Simulation summary

At the r²SCAN level, P impurity on a mixed (Ge,Si) site at the interface between Ti5Si3(0001) and Si0.5Ge0.5(111) (impurity sheet density 1.88×10¹⁴ cm⁻²) (remark: another sort of site lies lower; an idealized interface; this method failed its lab check) shows an n-SBH shift relative to the undoped interface of -0.03 eV.

At the r²SCAN+rVV10 with HSE06 band edges level, Ru(0001) on SnO2(110) shows a barrier height ΦBn of 0.05 eV.

At the r²SCAN with HSE06 band edges level, largely disordered ReY on top of a-HfO2 (remark: a learned potential made the glass; doubtful) shows a barrier height ΦBp of 4.475 eV.

At the r²SCAN level, P in place of Si at the interface of Pt2Si(001) on Si(001) (1.69×10¹⁴ per cm²) (remark: the contact is strongly strained; an idealized interface; this method failed its lab check) shows an energy change on moving the impurity from the main interface site to a substitutional site in the silicon interior of 0.23 eV, an E(Si site, 7th Si atomic layer) − E(main interface site) of 0.18 eV, a ΔE (substituting for Si in Si atomic layer 3, relative to the main interface site) of 0.00 eV, an energy for Si-site substitution in the second atomic layer of Si with respect to the main interfacial site of 0.13 eV, a relative energy E_rel on a lattice site in the 1st atomic plane of Si (main interface site taken as zero) of 0.05 eV and a relative energy E_rel at the silicon site in the 1st atomic plane of Pt2Si (main interface site taken as zero) of 0.41 eV.

At the r²SCAN+rVV10 with HSE06 band edges level, RuAs2(101) (Pnnm) with a Te(10-10) (P3_121) overlayer shows a valence band offset Ev(film) − Ev(substrate) of 0.30 eV and a conduction band offset Ec(film) − Ec(substrate) of -0.29 eV.

According to r²SCAN+rVV10, TlBr(110) (Pm-3m) on top of SiO2(100) (P4_12_12) has a shortest nearest-neighbor distance across the interface of 2.25 Å.

At the r²SCAN+rVV10 with HSE06 band edges level, AlInAs2(100) (P-4m2) [zincblende (110)] with an AlSb(100) (F-43m) overlayer shows a valence band offset Ev(film) − Ev(substrate) of 0.60 eV and a conduction band offset Ec(film) − Ec(substrate) of 0.75 eV.

At the r²SCAN level, Ni_Ti at the TiSi(111)/Si(001) interface (impurity sheet density 0.56×10¹⁴ cm⁻²) (remark: another sort of site lies lower; an idealized interface; this method failed its lab check) shows a segregation energy from bulk TiSi of -0.94 eV and an n-SBH shift relative to the undoped interface of 0.02 eV.

At the r²SCAN+rVV10 level, NbP(101) (I4_1md) on top of ZnAl2O4(110) (Fd-3m) (remark: this method failed a lab check: work of separation) shows an interfacial work of separation of 1.81 J/m^2.

According to r²SCAN+rVV10, AlAs(110) (F-43m) with a MgGeAs2(110) (I-42d) overlayer (remark: not checked against measurements) has a valence band offset Ev(film) − Ev(substrate) of 0.21 eV and a conduction band offset Ec(film) − Ec(substrate) of -0.25 eV.

According to r²SCAN+rVV10, Fm-3m LaH2(111) on P4/mmm TaRu(101) has an interfacial work of separation of 2.32 J/m^2, a shortest nearest-neighbor distance across the interface of 1.74 Å and a contact potential difference Φ(film) − Φ(substrate) of -2.05 eV.

According to r²SCAN+rVV10 with HSE06 band edges, CdTe(110) (F-43m) with a CuGaSe2(110) (I-42d) overlayer has a valence band offset Ev(film) − Ev(substrate) of 0.27 eV and a conduction band offset Ec(film) − Ec(substrate) of 0.34 eV.

At the r²SCAN level, In3Hf on top of a-Al2O3 (remark: a learned potential made the glass; this method failed a lab check: effective work function on HfO₂) shows a Φm,eff of 4.007 eV.

According to r²SCAN+rVV10, R-3m RbTmS2(10-11) on Fd-3m Si(100) has an interfacial work of separation of 0.94 J/m^2, a shortest nearest-neighbor distance across the interface of 2.21 Å and an interface dipole potential of -2.41 eV.

According to a dielectric-dependent hybrid with spin–orbit coupling, Y0.5Bi0.5LuO3/SrHf0.25Sn0.75O3 on Y0.5Bi0.5LuO3(001) (remark: this method failed a lab check: barrier for electrons) has a conduction band offset Ec(second layer) − Ec(first layer) of -0.539 eV.

At the r²SCAN+rVV10 level, Pb(111) on TiSi-ended Ti5Si3(10−11) shows an interfacial work of separation of 1.69 J/m^2, an adhesion energy Wad (capped at twice the metal's surface energy) of 0.93 J/m^2, a contact angle of 0 deg and an interfacial distance of 1.77 Å.